At the ωB97M-V//r2SCAN+rVV10 level, the reaction O-InMe2* + O3 → O-InMe(CH2-OOOH)* (oxidant's insertion; following O-H* + InMe3 → O-InMe2* + CH4; the grafted In is bonded to one O and one OH of the surface) on α-cristobalite SiO2(101) with 4.9 single silanols per nm² (1.63 nm² cell) (remark: not checked against measurements; an electron probably moves on adsorption; one determinant describes ozone poorly; the surface has already gained unpaired spins) shows an activation barrier from the adsorbed state of 1.16 eV and an overall activation energy, largest rise from any state to a later one of 1.16 eV.